Y at the [1-10] Σ19 (116) symmetric tilt grain boundary in bcc Mo, most stable site, one solute atom per 0.61 nm²
functional: r2SCAN meta-GGA
distance from the Y solute to the nearest Mo atom: 2.76 Å
Bader charge on the Y solute atom: 1.55 e
site volume of the Y solute from Voronoi tessellation: 21.2 Å³

hydroxylated α-quartz SiO<sub>2</sub>(10-10) with 7.6 vicinal Si–OH per nm², band of the O-H stretch of weakly hydrogen-bonded OH bonded to Si (one mode per cell) at the reacting site before the step O-H* + SiMe3(NMe2) → O-SiMe3* + HNMe2, 1.3 nm² cell
functional: HSE06-D3(BJ)
average length of the stretching bonds: 0.967 Å